amorphous Ga-Zn-O with Ga:Zn = 1:1, O atom (neighbours Ga at 1.83 Å (which has 4 O), Ga at 1.93 Å (4 O), Ga at 1.97 Å (4 O); 2.11 Å from the defect) at an O vacancy (charge +2; the missing O was bonded to 2 Ga and 1 Zn; nearest metals Ga at 1.8 Å, Zn at 2.5 Å, Ga at 2.6 Å, Ga at 2.7 Å and Ga at 3.4 Å), broadened by 1 eV, energy scale aligned to the experimental peak of ZnO | r²SCAN with half a core hole (remark: such values missed their lab check; a learned potential made the glass; includes a lasting rearrangement of the glass) | leading-edge position of the O K-edge XAS at σ_abs = 0.25 Mb: 532.93 eV | O K-edge XAS centroid (528–548 eV): 539.08 eV | O K-edge NEXAFS peak position (1st of 2): 535.2 eV | energy position of oxygen K-edge XANES peak 2 of 2: 537.5 eV
amorphous InGaZnO4 of low density (5.53 g/cm³), O atom (neighbours Zn at 1.90 Å (which has 4 O), Ga at 1.96 Å (6 O), In at 2.09 Å (6 O)), defect-free, quenched sample 7, 1 eV broadening, energy scale calibrated to ZnO's measured peak | LAK with a full core hole on r²SCAN geometries (remark: such values missed their lab check; a learned potential made the glass) | leading-edge position of the O K-edge XAS at σ_abs = 0.25 Mb: 531.37 eV | O K-edge XAS centroid (528–548 eV): 538.72 eV | O K-edge NEXAFS peak position (1st of 5): 533.6 eV | energy position of oxygen K-edge XANES peak 2 of 5: 536.9 eV | O K-edge absorption peak energy (3rd of 5 peaks): 539.2 eV | O K-edge XANES peak energy (peak 4 of 5): 541.4 eV
amorphous indium gallium zinc oxide with an atomic ratio of In:Ga:Zn = 3:2:1, O atom (neighbours Ga at 1.82 Å (which has 4 O), Zn at 1.97 Å (5 O), In at 2.13 Å (6 O)), melt-quench model no. 2, without defects, 1 eV smearing, energy calibration from the experimental ZnO peak position | r²SCAN with half a core hole (remark: such values missed their lab check; a learned potential made the glass) | leading-edge position of the O K-edge XAS at σ_abs = 0.25 Mb: 532.21 eV | O K-edge XAS centroid (528–548 eV): 538.71 eV | O K-edge NEXAFS peak position (1st of 2): 535.6 eV | energy position of oxygen K-edge XANES peak 2 of 2: 538.2 eV
amorphous In-Ga-O with In:Ga = 2:1, O atom (neighbours Ga at 1.91 Å (which has 4 O), In at 2.12 Å (5 O), In at 2.21 Å (5 O), In at 2.31 Å (6 O); 2.32 Å from the defect) at an O vacancy (charge 0; the missing O was bonded to 4 In; nearest metals In at 1.7 Å, In at 1.9 Å, In at 2.3 Å, In at 2.4 Å and Ga at 3.5 Å), broadened by 1 eV, energy scale aligned to the experimental peak of ZnO | r²SCAN with half a core hole (remark: such values missed their lab check; a learned potential made the glass; it may ionize in a larger cell) | leading-edge position of the O K-edge XAS at σ_abs = 0.25 Mb: 531.34 eV | O K-edge XAS centroid (528–548 eV): 538.76 eV | O K-edge NEXAFS peak position (1st of 3): 534.7 eV | energy position of oxygen K-edge XANES peak 2 of 3: 540.2 eV | O K-edge absorption peak energy (3rd of 3 peaks): 543.9 eV